DFT results

reaction Mo((CH3)3CN)(N(CH3)2)2* → Mo((CH3)3CN)(N(CH3)2)* + N(CH3)2* on Mo(111); RPBE//rev-vdW-DF2; intrinsic activation energy of the surface step, from the adsorbed reactant: 0.52 eV
cyclo[C(CHCH₂)CHCHCHCHCH]_ads → cyclo[C(CHCH)CHCHCHCHCH]_ads + H_ads at the ruthenium (101̄1) surface; optB88-vdW//rev-vdW-DF2 (remark: the same calculation in rev-vdW-DF2 missed its lab check); intrinsic activation energy of the surface step, from the adsorbed reactant: 0.46 eV; transition-state energy relative to the gas-phase reactant: -3.29 eV